Computed values

With AM05, we obtain for KLiTa2O6 (R3) (remark: doubtful: it includes the strain energy of another functional's geometry) an energy relative to the composition-weighted average of LiTaO3 and KTaO3 in their R3c forms of 48.69 meV atom⁻¹.